Simulation summary

formula; space group; method; remark; result
tetragonal Zn2GeSe4; I-42m, tetragonal; r2SCAN meta-GGA; -; "hole mass in the heaviest direction 0.94 mₑ; holes' distance to the next band at their edge 0.19 eV; electrons' least distance to the next band, among the states near their edge 1.18 eV; holes' least distance to the next band, among the states near their edge 0.00 eV"
orthorhombic RhRuYB2; Fdd2, orthorhombic; DFT (PBE); -; "density 7.25 g/cm³; energy above competing phases 8 meV/atom; cohesive energy 6.48 eV/atom; states at Fermi level 0.27 per eV per atom"
In3AsS3; Amm2; r2SCAN meta-GGA; -; "holes' distance to the next band at their edge 0.22 eV; electrons' least distance to the next band, among the states near their edge 0.75 eV; holes' least distance to the next band, among the states near their edge 0.22 eV; mean mass of the heavier carrier 1.63 mₑ"
monoclinic ZrCu2Na2S4; C2/m, monoclinic; HSE06 hybrid DFT; -; calculated least direct gap 0.68 eV
Rh5Zn2Ga37; P422; r2SCAN meta-GGA; -; net magnetic moment 0.00 μB per atom
tetragonal Pt3Ti; I4/mmm, tetragonal; r2SCAN meta-GGA; -; formation energy -0.88 eV per atom
KLi3TiSe4; R3m; r²SCAN+rVV10; -; formation energy -1.40 eV per atom
orthorhombic Li2Ge3ON4; Pca21, orthorhombic; HSE06 hybrid DFT; -; calculated least direct gap 4.45 eV
monoclinic VKCl6; C2/c, monoclinic; r²SCAN+rVV10; -; "lowest optical vibration 35 cm⁻¹; highest vibration at Γ, with the longitudinal shift 389 cm⁻¹; frequency of K in step with its own copies 83 cm⁻¹"
BaMg3S4; Pm; r2SCAN meta-GGA; without LO-TO splitting; highest zone-center phonon frequency 396 cm⁻¹
orthorhombic CoSCl8; I212121, orthorhombic; r2SCAN meta-GGA; -; net magnetic moment 0.00 μB per atom
trigonal ordered BiBr1.5Cl1.5; P-3, trigonal; r²SCAN+rVV10; -; net magnetic moment 0.00 μB per atom
Ca2BiI; R-3m; a learned potential, harmonic, on a structure that the potential relaxed and DFT didn't; -; "lowest optical phonon at Γ (negative if imaginary) by a learned potential 44 cm⁻¹; highest phonon at Γ without the LO shift by a learned potential 203 cm⁻¹; lowest phonon among the waves that double the cell (negative if imaginary) by a learned potential 28 cm⁻¹; most imaginary phonon (negative, or 0 if there is none) by a learned potential 0 cm⁻¹; top of the phonon spectrum by a learned potential 213 cm⁻¹; mean phonon frequency by a learned potential 107 cm⁻¹"
trigonal HgCsBrCl2; P3221, trigonal; HSE06 hybrid DFT; -; calculated least direct gap 2.71 eV
CsUO3Cl; C2/m; r2SCAN meta-GGA; -; net magnetic moment 0.00 μB per atom
KAlMo2O8; P-3m1; evGW0 from r²SCAN; -; least direct gap by evGW0 7.25 eV
cubic BeTcSc2; Fm-3m, cubic; linear response in r²SCAN; -; electron-phonon coupling λ in r2SCAN 0.62
orthorhombic NbLi3OCl5; Cmmm, orthorhombic; r2SCAN meta-GGA; -; electronic permittivity 3.81
hexagonal WNb2BaSe6; P-62m, hexagonal; HSE06 hybrid DFT; -; "calculated least direct gap 1.55 eV; density 6.39 g/cm³"
orthorhombic AlLi3As2; Ibam, orthorhombic; r²SCAN, of the electrons alone, at long wavelengths; -; "birefringence 0.328; refractive index 2.760"
LaH; R-3m; r²SCAN+rVV10, from the Fermi surface; -; mean plasma frequency 3.13 eV
orthorhombic ordered MgTe0.75S0.25; Pmm2, orthorhombic; r²SCAN+rVV10; -; volume 30.3 Å³ per atom
rhombohedral HoTlS2; R-3m, rhombohedral; r²SCAN+rVV10; -; "density 7.08 g/cm³; energy above competing phases -41 meV/atom"
Nb2Sb3O8(BO3); P-1; an independent-particle absorption spectrum (r²SCAN, shifted to HSE06's gap); -; "birefringence at 589 nm 0.060; refractive index at 589 nm 2.27; calculated height of the onset of absorption above the band gap 0.20 eV"